{"formula": "amorphous Si3N4 slab bearing 4.3 NH2 and 4.3 NH per square nanometer of surface", "case": "etch step (*N)3Si(OH) + H2O(g) → (*N)2Si(OH)2 + *NH (H2O breaking the Si-N back bond), fourfold-coordinated Si, initially 1.65 Å from O and 1.73/1.78/1.79 Å from its N neighbors, 1.79 Å bond dissociates, 1.16 nm² simulation cell", "xc": "transition-state theory on RPBE//r²SCAN+rVV10", "remark": "r2SCAN+rVV10 missed its lab check on barriers; its edge-sharing tetrahedra may be unusually reactive; one patch of a glass that a learned potential made; one site of one small amorphous model; the surface is metastable, as it has a lower form", "log10 reaction rate (s⁻¹ per free site, from gas, 1 Torr, 250 °C)": -6.7, "log10 reaction rate (s⁻¹ per free site, from gas, 1 Torr, 600 °C)": -3.6, "log10 k (k in s⁻¹, reaction from the adsorbed state, 25 °C)": -5.2, "log10 k (k in s⁻¹, reaction from the adsorbed state, 250 °C)": 2.3}
{"formula": "hydroxylated α-cristobalite SiO2(101) with 4.9 single silanols per nm²", "case": "reaction O-SiHMe(OEt)* + O3 → O-SiH(OEt)(OOOMe)* (oxidant's insertion; following O-H* + SiHMe(OEt)2 → O-SiHMe(OEt)* + EtOH; the grafted Si is bonded to one O of the surface), slab model with a 1.63 nm² lateral cell", "xc": "transition-state theory on HSE06-D3(BJ)//r²SCAN+rVV10", "remark": "not checked against measurements; a lower path may exist; one determinant describes ozone poorly", "base-10 logarithm of the per-site rate (s⁻¹, per free site) of barrier crossing from the gas at 1 Torr and 100 °C": -10.8, "base-10 logarithm of the per-site rate (s⁻¹, per free site) of barrier crossing from the gas at 1 Torr and 200 °C": -8.1, "base-10 logarithm of the per-site rate (s⁻¹, per free site) of barrier crossing from the gas at 1 Torr and 300 °C": -6.3, "base-10 logarithm of the per-site rate (s⁻¹, per free site) of barrier crossing from the gas at 1 Torr and 400 °C": -5.1, "log10 of the surface reaction rate constant in s⁻¹, starting from the adsorbed state, at 100 °C": -2.8, "log10 of the surface reaction rate constant in s⁻¹, starting from the adsorbed state, at 200 °C": 0.2}